Calculated properties

According to r2SCAN+rVV10 with HSE06 band edges, the orthorhombic BiTaO4(010)/polar orthorhombic ZrO2(210) heterointerface has a valence offset (film less substrate) of 0.30 eV and a conduction offset (film less substrate) of -0.98 eV.